First-principles data

| Formula | System | Method | Entropy relative to the separated reactants at 298 K and 1 bar [J/(mol K)] | Length of the extra hafnium-silicon bond connecting the two reaction partners [Å] | MBO(Hf–Si) for the additional bond between reactants 1 and 2 | Length of the extra hafnium-hydrogen bond connecting the two reaction partners [Å] | MBO(Hf–H) for the additional bond between reactants 1 and 2 | Length of the extra hydrogen-silicon bond connecting the two reaction partners [Å] |
|---|---|---|---|---|---|---|---|---|
| product complex of the vapor-phase ligand redistribution HfH$_3$Cl + SiH$_4$ → HfH$_4$ + SiH$_3$Cl | multiplicity: singlet | ωB97X-D3(BJ) | -138.9 | 2.65 | 0.56 | 2.14 | 0.24 | 1.75 |